Calculated properties

Formula & Space group & Case & Method & Specific surface energy [J/m^2] \\
\hline
In₃Zr & I4/mmm & (1 1 4) surface plane, terminated by In3Zr over In3Zr & r2SCAN & 0.83 \\
RhAlO₃ & P6₃/mmc & (0001) surface plane, terminated by half a layer of AlO over O & r2SCAN & 1.88 \\
cubic Laves phase Pt₂Ho & - & (1 0 0) surface plane, terminated by half a layer of Ho over 2 Pt & r2SCAN & 1.60 \\
Zn₃RuSc₂ & R3̄m & (101̄1) surface plane, terminated by half a layer of Zn over Sc & r2SCAN & 1.63 \\
Ti₇Ca₂O₁₆ & R3̄ & (0001) surface plane, terminated by 3 O over 3 Ti & r2SCAN & 0.98 \\
Ir₂LaB₂ & Fddd & (1 1 1) surface plane, terminated by La over B & r2SCAN & 1.44 \\
YB₂C & Pbam & (1 0 0) surface plane, terminated by C over B & r2SCAN & 2.14 \\
BaGe₂P₂ & P4₂mc & (1 0 0) surface plane, terminated by half a layer of Ba over Ge & r2SCAN & 0.69 \\
Zr₂ZnAg₂F₁₄ & C2/m & (1 0 0) surface plane, terminated by AgF₃ over Zr & r2SCAN & 0.42 \\
Pr2Co2I & P63/mmc & (10-10) surface, ending in half a plane of Pr over Co2I & r2SCAN+rVV10 & 1.28 \\
BaP₁₀ & Cmc2₁ & (0 1 0) surface plane, terminated by BaP over 2 P & r2SCAN & 0.29 \\
orthorhombic MgSiN2 & Pna21 & (010) surface, ending in N over MgSi & r2SCAN & 2.16 \\
La3In5 & Cmcm & (111) surface, ending in In over In and La & r2SCAN & 0.88 \\
PbTiO3 & P21/m & (011) surface, ending in Pb over O & r2SCAN & 0.55 \\
Ba2MgO3 & C2/c & (10-1) surface, ending in BaMg over BaO2 & r2SCAN & 0.71 \\
Ir₃ScSi₇ & R3̄c & (101̄1) surface plane, terminated by half a layer of IrSi over Si, Si, IrSi and Sc & r2SCAN & 1.94 \\
Sc4AsS2 & Cmcm & (001) surface, ending in half a plane of ScAs over Sc & r2SCAN & 1.11 \\
RuLaGe & P4/nmm & (0 0 1) surface plane, terminated by La over Ge & r2SCAN & 0.42 \\
ScAgBaSe₂S & Cmcm & (0 0 1) surface plane, terminated by half a layer of BaAgS over Se & r2SCAN & 0.57 \\
ZnB₉N & R3̄m & (0001) surface plane, terminated by Zn over 3 B & r2SCAN & 2.47 \\
Heusler AlVCo₂ & - & (1 1 0) surface plane, terminated by AlVCo2 over AlVCo2 & r2SCAN & 2.68 \\
SrGa4 & I4/mmm & (112) surface, ending in Ga over SrGa2 & r2SCAN & 0.69 \\
CsP7 & Pbcm & (110) surface, ending in P over 3 P (out of 7 P), half a plane of P, 2 P, 2 P, half a plane of P, 4 P (out of 7 P) and 2 Cs & r2SCAN+rVV10 & 0.31 \\
Mg₂SiO₄ (magnesium orthosilicate) & P3̄m1 & (0001) surface plane, terminated by half a layer of Mg over O & r2SCAN & 2.07 \\